Compound & Space group & Case & Functional & Cell volume per atom [Å³/atom] \\
\hline
HfTaNbN$_3$ & Imm2 & uniaxial strain ε = +1.2% along [001] & PET-OMat-S (machine-learned potential) & 11 \\
V$_2$CN & P$\bar{3}$m1 & antiferromagnetic order between adjacent (10$\bar{1}$0) planes & DFT (PBEsol) & 9 \\
CsKAgBiBr6 & F-43m & - & PET-MAD-S 1.6 (machine-learned potential) & 36 \\
LiSbS$_2$ & Pmmm & 4 GPa & DFT (PBEsol) & 20 \\
Ca$_2$TiSnO$_6$ & Pmm2 & - & MACE-MPA-0 (machine-learned potential) & 13 \\
Li$_2$AgAlN$_2$ & Pmn2$_1$ & 3 GPa & PET-OMat-S (machine-learned potential) & 10 \\
TaMoN2 & P-6m2 & at 6 GPa & DFT (PBE) & 10 \\
Mo$_4$RuCo & R$\bar{3}$m & 1.5 GPa & DFT (LDA) & 16 \\